Simulation summary

Compound	Symmetry	Case	Functional	Remark	Result
cubic InN	-	-	DFT (PBE)	doubtful	shear modulus (Hill average) 48.18 GPa; Young's modulus (Hill average) 127.6 GPa; elastic constant C11 154.7 GPa; elastic constant C12 103.7 GPa; elastic constant C44 73.64 GPa; Poisson's ratio (Hill average) 0.324
Sn2Si3Ge5	I-4m2	Sb substituting for Si (site 2 of 2), 1 in 9	DFT (PBEsol)	-	lattice constant a 4.118 Å; lattice constant c 29.03 Å; mean distance from the doped site to its 4 nearest neighbours 2.670 Å; change in volume per atom 2.419 %
ordered AlP₀.₄As₀.₄Sb₀.₂(010)	Imm2, orthorhombic	4.0 Å thick	DFT (r2SCAN)	-	surface energy 0.68 J/m2
ordered Sc₀.₇₅In₀.₂₅N	C2/m, monoclinic	-	DFT (r2SCAN)	-	electron effective mass 0.38 m_e
CrFe2	Fmmm	(001) surface, 5.9 Å film	MEAM (force field)	not the ground state	surface energy 2.36 J/m2
ordered Si₀.₅Sn₀.₃₇₅Ge₀.₁₂₅	P4̄3m, cubic	neutral vacancy on the Si sublattice, periodic cell with 32 atoms	DFT (r2SCAN)	-	density of states within about 0.4 eV of the Fermi level 0.193 states/eV per atom
In5As4Sb	Cm	neutral In-on-As antisite (site 1 of 4), 30-atom cell	DFT (PBEsol)	-	calculated gap between filled and empty levels 0.000 eV
Ni2MnGa	-	(100) film, about 8 Å thick ({110} on the underlying tetragonal axes), with Re for the outermost Mn	DFT (PBE)	-	density of states within about 0.2 eV of the Fermi level 1.002 states/eV per atom; spin polarisation near the Fermi level 12.04 %; largest spin moment on one atom 3.207 μB
PtNi4	C2/m	(100) surface, 10.8 Å film	DFT (PBEsol)	-	density of states within about 0.2 eV of the Fermi level 1.676 states/eV per atom; spin polarisation near the Fermi level -70.75 %; largest spin moment on one atom 0.754 μB
CoNiSi₄	R3̄m, rhombohedral	-	DFT (PBE)	doubtful: it includes the strain energy of another functional's geometry	formation energy -0.40 eV/atom
AlCo(112̄0)	R3̄m, rhombohedral	6.8 Å thick	DFT (PBE)	-	density of states within about 0.2 eV of the Fermi level 0.981 states/eV per atom; spin polarisation near the Fermi level -39.11 %; largest spin moment on one atom 1.123 μB
NiCo2S4	I41/amd	neutral S vacancy, 28-atom cell	DFT (PBE)	-	density of states within about 0.4 eV of the Fermi level 0.638 states/eV per atom
rocksalt CHf	Fm3̄m, cubic	neutral vacancy on the Hf sublattice, supercell size: 32 atoms, chemical potential limit: C-rich	DFT (PBE)	doubtful: it includes the strain energy of another functional's geometry	formation energy 6.98 eV
24R-CSi	-	In at the Si position (site 6 of 8), 12.5% In substitution	DFT-LDA	doubtful	net spin moment of the cell 0.210 μB; largest spin moment on one atom 0.099 μB
IrCoCuAl3	P4mm	neutral Cu vacancy, 24-atom cell	DFT (r2SCAN)	-	density of states within about 0.4 eV of the Fermi level 0.257 states/eV per atom; spin polarisation near the Fermi level 1.52 %; largest spin moment on one atom 0.785 μB
As₂Ga₃P(101̄0)	P6₃mc, hexagonal	3.4 Å thick	DFT (PBE)	-	calculated band gap 1.85 eV